formula & case & theory & remark & imaginary frequency (rest of the glass fixed) [cm-1] & Si(attacked)–O(leaving) distance [Å] & distance from the molecule-derived S to the attacked Si site [Å] & distance between the S of the molecule and the transferred H [Å] & distance between the leaving-group oxygen and the transferring hydrogen [Å] \\
\hline
organosilica glass (SiCOH) with Si:CH3 = 3:1 (model composition Si30C10O55H30) & reaction Si-O + H2S → Si-SH + H-O of one molecule with one Si-O bond, TS for attack on Si with 4 O ligands, at one bond of length 1.63 Å selected for a low transition state, leaving O attached to 2 Si at 126° relative to the bond & r²SCAN+rVV10 & the glass is a bond-switching model & 827 & 1.86 & 2.40 & 1.61 & 1.23 \\